First-principles data

SrMoO3 (strontium molybdenum trioxide) (Imma), -1.6% biaxial strain in the (001) plane; EV93; calculated energy gap: 0.00 eV
LaScAl2O6 (P4/mmm), at 9 GPa; r²SCAN+rVV10; reciprocal of the direction-averaged inverse hole effective mass: 0.843 m0
Ti2VW3 (P4/mmm); PBEsol+DMFT; long-time d-shell moment in the paramagnet (maximum over sites): 0.192 Bohr magnetons; maximum instantaneous local moment of a d shell: 1.772 Bohr magnetons; quasiparticle mass renormalisation: 1.087
FeCo2Ni5 (Cmmm); BEEF-vdW; DOS near EF (about ±0.2 eV): 1.196 states/eV per atom; spin polarization near the Fermi level: -75.18 %; maximum site-projected spin moment: 2.645 Bohr magnetons
In3S4 (C2/m); MACE-MPA-0 (machine-learned potential); ΔHf: -0.49 eV atom⁻¹
Ag2SiTe3 (Imm2); DFT-HSE06 (remark: without LO-TO splitting); highest-frequency Γ mode without LO–TO splitting: 382 cm-1
Cd3Zn3SeTe5 (P3m1); DFT (LDA); ΔHf: -0.27 eV atom⁻¹
TiPt (R-3m); LAK; DOS near EF (about ±0.2 eV): 1.225 states/eV per atom; average electron speed at the Fermi level: 3.281 10⁵ m/s
Nb2CrFe3 (P63/mmc); DFT (LDA); DOS near EF (about ±0.4 eV): 1.435 states/eV per atom; spin polarization near the Fermi level: -7.58 %; maximum site-projected spin moment: 0.456 Bohr magnetons
TiPt2Al5 (P2/m); DFT-r2SCAN; ρ_calc: 7.889 g/cm3; ⟨dNN⟩: 2.742 Å; unit cell dimension a: 4.740 Å; b lattice parameter: 5.667 Å; c-axis length: 4.762 Å; angle β between the conventional lattice vectors a and c: 109.5 °
Al9Tl3N2 (P-3m1); PBEsol+SOC; DOS near EF (about ±0.4 eV): 0.355 states/eV per atom
Hf3PN (Cmcm); DFT-HSE06; calculated energy gap: 0.00 eV